Computed values

FeCo4Pt (P6/mmm) was studied in r2SCAN meta-GGA, where its electronic DOS in a window of about ±0.2 eV centered on the Fermi energy equals 0.709 states/eV per atom, its spin polarization P close to the Fermi level equals -64.68 %, its shear modulus (VRH average) equals 40.27 GPa, its VRH-averaged elastic modulus E equals 113.2 GPa, its elastic stiffness constant C11 equals 339.4 GPa and its elastic stiffness constant C12 equals 120.4 GPa.
Within PET-OMAD-S (machine-learned potential), AlY6Sb2 (P-62m, #189) is found to have a bulk elastic modulus of 56 GPa.
Within HSE06 hybrid DFT, a neutral Rh-on-Ni antisite in TaRhNi4 (F-43m) (24-atom cell, from the pure elements) (remark: doubtful: it includes the strain energy of another functional's geometry) is found to have an energy of formation of 0.1 eV.
A neutral P-on-Cu antisite in LaCu4AsP2 (P4/nmm) (32-atom cell) was studied in vdW-DF-C09, where its electronic DOS in a window of about ±0.4 eV centered on the Fermi energy equals 0.226 states/eV per atom.
AgSr2 (I4/mcm, #140) was studied in WC, where its electronic DOS in a window of about ±0.2 eV centered on the Fermi energy equals 0.853 states/eV per atom.
a (11-20)-oriented TiWSiC3 surface (P3m1, #156) (film thickness 7.9 Å) was studied in r2SCAN+SOC, where its electronic DOS in a window of about ±0.2 eV centered on the Fermi energy equals 0.293 states/eV per atom.
Within r2SCAN meta-GGA, the Sb_Al defect in AlNb2C MAX phase (P6_3/mmc, #194) (on 1 of 8 sublattice sites) is found to have an electronic DOS in a window of about ±0.4 eV centered on the Fermi energy of 0.372 states/eV per atom.
Within r2SCAN meta-GGA, the Fe_Nb defect in cubic double perovskite NbAlSr2O6 (on 1 of 4 sublattice sites) is found to have a unit-cell parameter a of 7.737 angstrom, a mean dopant-site bond length (CN = 6) of 1.881 angstrom and a volumetric strain based on volume per atom of -2.000 %.
CuPt2Hf (Pmmn, #59) was studied in DFT (PBEsol), where its electronic DOS in a window of about ±0.2 eV centered on the Fermi energy equals 0.370 states/eV per atom.
Within r2SCAN meta-GGA, a (0 0 1)-oriented AlIn2Sr2 surface (C2/m, #12) (film thickness 10.5 Å) is found to have an electronic DOS in a window of about ±0.2 eV centered on the Fermi energy of 0.497 states/eV per atom.
CuPd2Ca2 (Immm, #71) was studied in DFT (PBEsol), where its elastic Debye temperature θD equals 279.1 K.
Within EV93, a (100)-oriented slab of In3Zn2 (approximately 11 Å thick, with Ga on the outermost In sites) is found to have a calculated band-gap energy of 0.0 eV.
Within r2SCAN meta-GGA, a (1 1 0)-oriented RuTi5 surface (P4/mmm, #123) (film thickness 4.3 Å) is found to have a workfunction of 4.1 eV.
Within v2-sregTM, the (110) surface of RhPt2Al3 (P4/mmm) (10.3 Å film) is found to have an electronic DOS in a window of about ±0.2 eV centered on the Fermi energy of 0.312 states/eV per atom.
Hg2Cd2MgS5 (Imm2, #44) was studied in MACE-MPA-0 (machine-learned potential), where its lowest zone-center optical phonon frequency (negative if imaginary) equals 23.43 cm⁻¹.
Within HSE06 hybrid DFT, a (010)-oriented slab of In5Ag2Sr (ca. 12 Å thick, in the ordered crystal's own setting, outermost In sites occupied by Ga) is found to have an electronic DOS in a window of about ±0.2 eV centered on the Fermi energy of 0.330 states/eV per atom.
The Mn_Rh defect (site 1 of 2) in Rh3Ir (I4/mmm, #139) (on 1 of 24 sublattice sites) was studied in DFT (PBEsol) (remark: doubtful), where its energy of substitution equals -0.4 eV.
a (10-10)-oriented RhZrAs surface (P-62m, #189) (film thickness 5.7 Å) was studied in DFT (PBEsol) (remark: doubtful: the cells may differ in a second way, such as a distortion that only some of them made, so their differences needn't come from the stated change), where its workfunction equals 3.7 eV.
Within SCAN+rVV10, the Bi_i⁰ defect in Bi2Pd3S2 (I2_13, #199) (28-atom simulation cell) is found to have an electronic DOS in a window of about ±0.4 eV centered on the Fermi energy of 0.346 states/eV per atom.
a (1 1 0)-oriented B2 AlOs surface (film thickness 6.4 Å) was studied in DFT (PBEsol), where its specific surface energy equals 2.7 J/m2.
A neutral Pt vacancy in SrPtAl6 (P4/mmm) (32-atom cell) was studied in rVV10, where its electronic DOS in a window of about ±0.4 eV centered on the Fermi energy equals 0.311 states/eV per atom.
AlRuCrHf (F-43m, #216) was studied in LAK, where its highest spin magnetic moment among all atomic sites equals 3.338 Bohr magnetons.
Within r2SCAN meta-GGA, the O_i⁰ defect in InSrB2O6 (R-3, #148) (40-atom simulation cell) (remark: doubtful: the average over energy may be far from the value at the Fermi level itself, and can even change the other way) is found to have an electronic DOS in a window of about ±0.4 eV centered on the Fermi energy of 0.451 states/eV per atom.
Within r2SCAN meta-GGA, a (0 0 1)-oriented RhTi2 surface (I4/mmm, #139) (film thickness 9.7 Å) is found to have a specific surface energy of 2.8 J/m2.